Formula; Functional; Remark; Result
MoCl4/Mo(111); rev-vdW-DF2; some starts fell apart, so it may be short-lived; "nearest-neighbor distance from adsorbate Mo to surface Mo 2.42 Å; shortest Cl-Mo distance (adsorbate Cl, surface Mo) 2.42 Å; longest Mo-Cl bond length in the adsorbate 2.65 Å"
surface-bound MoCl2 on (001)-oriented, Mo/N-terminated beta-phase Mo2N; rev-vdW-DF2; -; "nearest-neighbor distance from adsorbate Mo to surface Mo 2.28 Å; shortest Cl-Mo distance (adsorbate Cl, surface Mo) 2.51 Å; d(Mo–Cl) in the adsorbate 2.38 Å"